Calculations on a N dopant on an O site in monoclinic InGaZnO4 (space group #10) (Ga and Zn ordered in rows, charge +1, spin 1, on the O site with 2 Ga and 2 Zn at a mean 1.99 Å, about Cs symmetry, nucleus: In with 6 O at 2.15 to 2.25 Å, 3.12 Å from the atom with the most spin) with DD-PBE0 on HSE06 geometries (remark: this charge is never the stable one; the isotropic part lacks core polarization) yield an isotropic ¹¹⁵In hyperfine coupling a of -23.0 MHz and an axial ¹¹⁵In hyperfine coupling b (A∥ = a + 2b) of -0.16 MHz. Calculations on a Zn dopant on an In site in cubic In2O3 (charge +1, spin 1, on the In site with 6 O at a mean 2.19 Å, about C2 symmetry, nucleus: In with 6 O at 2.11 to 2.25 Å, 4.36 Å from the atom with the most spin, mean of 2 alike) with r2SCAN on HSE06 geometries (remark: a lower, rearranged state exists; the isotropic part lacks core polarization) yield an isotropic ¹¹⁵In hyperfine coupling a of -18.6 MHz and an axial ¹¹⁵In hyperfine coupling b (A∥ = a + 2b) of 0.47 MHz.